Simulation summary

Within PBE, Sc8Ru4Rh3 (Pm-3m, cubic) is found to have a net spin moment of 0.0 μB per atom.
Within r²SCAN, ZnReN2 (P6_3/mmc, hexagonal) is found to have a V/N of 11 A^3/atom.
4H-Ge (P63/mmc) was studied in r2SCAN+rVV10, where its shear modulus G equals 56 GPa and its E-modulus equals 133 GPa. In experiments on Ge (Fd-3m), the shear modulus is 54.5 GPa (isotropic aggregate from single-crystal elastic constants) and the Young's modulus is 131.9 GPa (298 K).
Within PBE, ZnSnSb2 (I-42d, tetragonal) is found to have a crystallographic density Dx of 5.43 g/cm^3, an energy above the lowest-energy combination of other phases of -30 meV atom⁻¹, a cohesive energy (E_coh) of 2.48 eV atom⁻¹ and a N(EF) of 0.008 per eV per atom. In experiments on it, the density is 5.752 g/cm³ (chalcopyrite, X-ray).
RhPtGa5 (Immm) was studied in a learned potential, on a structure that the potential relaxed and DFT didn't, where its equilibrium volume V0 from ML force field relaxation only (no DFT relaxation) equals 17.51 A^3/atom, its E_f (MLIP energy and geometry, not DFT-relaxed) equals -0.464 eV atom⁻¹ and its MLIP energy above competing phases (MLIP-relaxed structure, no DFT relaxation) equals 94 meV atom⁻¹.
La3MnSi6 (Cmcm, orthorhombic) was studied in r²SCAN, where its net spin moment equals 0.0 μB per atom.
Within r²SCAN, Sr2Si5 (Amm2, orthorhombic) is found to have a formation energy of -0.2 eV atom⁻¹.
MoRuGe (F-43m, cubic) was studied in PBE, where its V/N equals 17 A^3/atom.
CoIr2Pd2 (P-3m1, trigonal) was studied in r²SCAN, where its crystallographic density Dx equals 15.64 g/cm^3, its cohesive energy (E_coh) equals 5.42 eV atom⁻¹ and its N(EF) equals 0.937 per eV per atom.
Within r2SCAN+rVV10, CeBr2Cl2 (P2/c, monoclinic) is found to have a V/N of 33 A^3/atom.
2H-LiNbSe2 was studied in r2SCAN+rVV10, where its V/N equals 18 A^3/atom.
TlAg3Te2 (P-6, hexagonal) was studied in PBE, where its V/N equals 27 A^3/atom.
Within r2SCAN+U, NiCr2O7 (C2) (element: Li) is found to have a calculated bandgap of the Li-filled structure of 0.74 eV.
Within HSE06, LiAuGeO4 (Imma, orthorhombic) is found to have a calculated lowest direct bandgap of 3.11 eV.
Within r²SCAN, SrCaTiO4 (P4/nmm, tetragonal) is found to have a crystallographic density Dx of 4.38 g/cm^3, an energy above the lowest-energy combination of other phases of 43 meV atom⁻¹ and a cohesive energy (E_coh) of 6.19 eV atom⁻¹.
WTe2 (R-3m, rhombohedral) (compare: structure) was studied in PBE against the same structure, where its ΔE_PBE relative to the trial's reported lower-energy structure equals 29 meV atom⁻¹.
Within r2SCAN+rVV10, at 300 K with vibrations, HgPtCl6 (R-3, rhombohedral) is found to have a mean atomic volume at T = 300 K (r²SCAN, lattice vibrations included) of 23.27 A^3/atom.
Within r²SCAN, Y2MnCoC2 (P42/mnm) is found to have a crystallographic density Dx of 5.49 g/cm^3, a cohesive energy (E_coh) of 5.61 eV atom⁻¹ and a N(EF) of 0.22 per eV per atom.
Li2CaGeO4 (Pmn2_1, orthorhombic) was studied in r²SCAN, where its net spin moment equals 0.0 μB per atom.
Within r2SCAN+U, Cs2MnTeO6 (Imm2, orthorhombic) is found to have a V/N of 19 A^3/atom.
CsTaS3 (Cmc2_1, orthorhombic) was studied in PBE, where its net spin moment equals 0.0 μB per atom.
CsMg4Bi3 (P4/mmm, tetragonal) was studied in HSEsol, where its calculated band gap equals 1.1 eV.
Within r2SCAN+U, LiCrTcO4 (Imm2, orthorhombic) is found to have a crystallographic density Dx of 5.03 g/cm^3 and an energy above the lowest-energy combination of other phases of 1 meV atom⁻¹.
K4Mn3NiP4 (P-42m, tetragonal) was studied in r²SCAN, where its formation energy equals -0.6 eV atom⁻¹.